formula; space group; case; method; remark; result; expt.
CrB; Cmcm; +2.4% shear strain between [100] and [010]; SevenNet-l3i5 (machine-learned potential); -; lowest Γ-point phonon frequency excluding acoustic modes (imaginary reported as negative) 194.7 cm-1; -
NbLiTe2; #194; -; SCAN0; -; calculated electronic band gap 1.62 eV; -
Si2CGe; #42; -; DFT-LDA; -; density of states within about 0.2 eV of the Fermi energy 0.064 states/eV per atom; -
TiZnN2; #156; -; DFT (r2SCAN); -; total (electronic + ionic) dielectric constant 214.4; -
ordered K0.5Rb0.5BrF; #107; -; DFT (r2SCAN); -; volume 25.4 Å³/atom; -
InTlRbCsTe2; #6; -; DFT-LDA; -; E_f -0.62 eV atom⁻¹; -
SnZnKRb; #11; biaxially strained by +1.2% in the (001) plane; CHGNet 0.3.0+D3(BJ) (machine-learned potential); "doubtful: it relaxed to a cell whose proportions differ from the given one's by over 8%; without LO-TO splitting"; highest Γ-point phonon frequency 172 cm-1; -
Ti3GaB; Pm-3m; -; DFT (r2SCAN); -; E_f -0.48 eV atom⁻¹; -
cubic Na3Sb; -; (001) biaxial strain, ε_∥ = +2.25%, ε_⊥ = 0; hybrid DFT (HSE06); -; calculated minimum vertical band gap 0.926 eV; Na3Sb (hexagonal, P63/mmc): band gap = 1.1 eV (n-type photocathode)
GaAl3N4; R3m; +2% biaxial strain in the (0001) plane, other dimensions held; DFT (r2SCAN); -; "strain energy per atom 13.37 meV per atom; mean in-plane stress σ_∥ (positive = tensile) 9.905 GPa"; -
TlHg2LiSe2S2; #5; -; DFT (r2SCAN); without LO-TO splitting; highest Γ-point phonon frequency 373 cm-1; -
ordered Ba0.5Sr2.5NiO4; #5; -; DFT (r2SCAN); -; "maximum phonon frequency at Γ (simulation cell) 634.7 cm-1; largest local magnetic moment (spin contribution) 1.374 μ_B; mixing energy relative to Ba3NiO4 and Sr3NiO4 in the R-3c structure 11.70 meV per atom"; -
ordered Ta0.5Nb0.5As; #44; -; DFT (PBEsol); -; "arithmetic mean of the Voigt and Reuss shear moduli 98.33 GPa; aggregate Young's modulus Y (VRH) 250.5 GPa; Hill-averaged Poisson ratio 0.274; polycrystalline longitudinal sound velocity 5.541 km/s; transverse elastic wave velocity in the polycrystal 3.093 km/s; Debye temperature derived from elastic moduli 397.9 K"; -
Ga2Te5; #87; -1.2% axial strain in the [001] direction; DFT (r2SCAN); -; total (electronic + ionic) dielectric constant 21.5; -
Li2BrClF8; P-4; -; RS-DDH; -; calculated electronic band gap 7.66 eV; -
InI; #63; -; DFT (PBEsol); -; lowest Γ-point phonon frequency excluding acoustic modes (imaginary reported as negative) 23.55 cm-1; -